{"compound": "Gd-doped wurtzite GaN with Gd on 16.7% of cation sites", "system": "(0001) film at -1% biaxial strain, one quasi-random Ga40Gd8N48 cell, single domain", "method": "DFT (r2SCAN)", "remark": "not checked against measurements", "stiffness tensor element c11 [GPa]": 292, "stiffness tensor element c12 [GPa]": 138, "stiffness tensor element c13 [GPa]": 113, "stiffness tensor element c33 [GPa]": 301, "stiffness tensor element c44 [GPa]": 71}
{"compound": "magnesium- and zirconium-codoped wurtzite AlN, with 8.33% and 8.33% of cation sites occupied, respectively", "system": "(0001) film at -2% biaxial strain, one quasi-random Al40Mg4Zr4N48 cell, single domain", "method": "DFT (r2SCAN)", "remark": "not checked against measurements", "stiffness tensor element c11 [GPa]": 382, "stiffness tensor element c12 [GPa]": 164, "stiffness tensor element c13 [GPa]": 118, "stiffness tensor element c33 [GPa]": 357, "stiffness tensor element c44 [GPa]": 97}
{"compound": "lithium- and scandium-codoped wurtzite ZnO, with 25% and 25% of cation sites occupied, respectively", "system": "stress-free, one quasi-random Zn24Li12Sc12O48 cell, single domain", "method": "DFT (LDA)", "remark": "not checked against measurements", "stiffness tensor element c11 [GPa]": 155, "stiffness tensor element c12 [GPa]": 105, "stiffness tensor element c13 [GPa]": 104, "stiffness tensor element c33 [GPa]": 106, "stiffness tensor element c44 [GPa]": 50}
{"compound": "Sc-doped wurtzite GaN with Sc on 8.33% of cation sites", "system": "(0001) film at -3% biaxial strain, one quasi-random Ga44Sc4N48 cell, single domain", "method": "r2SCAN+rVV10", "remark": "not checked against measurements", "stiffness tensor element c11 [GPa]": 382, "stiffness tensor element c12 [GPa]": 178, "stiffness tensor element c13 [GPa]": 123, "stiffness tensor element c33 [GPa]": 424, "stiffness tensor element c44 [GPa]": 80}